DFT results

| Compound | Space group | Case | Functional | Remark | Result | observed |
|---|---|---|---|---|---|---|
| NaC8 | Fddd | - | RPBE | doubtful | density of states within about 0.4 eV of the Fermi energy 0.179 states/eV per atom | - |
| tetragonal MnFe2Sn | P4/mmm | with the lattice vectors of MnFe2Al | LDA | - | density of states within about 0.4 eV of the Fermi energy 1.020 states/eV per atom; spin polarization near the Fermi level 19.78 %; largest local spin magnetic moment μ_spin 2.459 Bohr magnetons | - |
| CuNi2O3 | C2/m | -2.4% uniaxial strain along [001] | PBE | - | density of states within about 0.4 eV of the Fermi energy 0.470 states/eV per atom; spin polarization near the Fermi level -7.23 %; largest local spin magnetic moment μ_spin 1.297 Bohr magnetons | - |
| orthorhombic SnPbGeSi | Pmm2 | (001) in-plane biaxial strain of +3% | SCAN | - | density of states within about 0.4 eV of the Fermi energy 0.096 states/eV per atom | - |
| gamma-Fe2SiO4 | Fd-3m | - | PBEsol | - | density of states within about 0.4 eV of the Fermi energy 0.403 states/eV per atom; spin polarization near the Fermi level -99.67 %; largest local spin magnetic moment μ_spin 3.509 Bohr magnetons | Fe2SiO4 (fayalite, Pnma): ordered moment 4 μB (for Fe, 10 K, M2 site, neutron diffraction) |
| AlNbC2 | P-6 | - | r2SCAN | - | density of states within about 0.4 eV of the Fermi energy 0.432 states/eV per atom | - |
| monoclinic Cr3SnO8 | C2/m | - | RPBE | - | density of states within about 0.4 eV of the Fermi energy 0.296 states/eV per atom; spin polarization near the Fermi level 99.85 %; largest local spin magnetic moment μ_spin 2.000 Bohr magnetons | - |
| KNi2Hg9 | P6/mmm | - | r²SCAN+rVV10 | - | density of states within about 0.4 eV of the Fermi energy 0.433 states/eV per atom | - |
| trigonal ZrV5CN5 | P3m1 | +2% (0001) biaxial strain, out-of-plane dimension fixed | PBE | - | density of states within about 0.4 eV of the Fermi energy 0.505 states/eV per atom | - |
| orthorhombic Pt2NiAg2Cu7 | Pmmm | (001) in-plane biaxial strain of -2.4% | PBEsol | - | density of states within about 0.4 eV of the Fermi energy 0.461 states/eV per atom; strain energy E_s 8.760 meV/atom; average in-plane stress (tensile positive) -4.664 GPa | - |
| orthorhombic TaCuAl | Amm2 | at 4 GPa | r2SCAN | - | density of states within about 0.4 eV of the Fermi energy 0.514 states/eV per atom | - |
| orthorhombic W3MoGeSi7 | Pmm2 | - | r²SCAN+rVV10 | - | density of states within about 0.4 eV of the Fermi energy 0.106 states/eV per atom | - |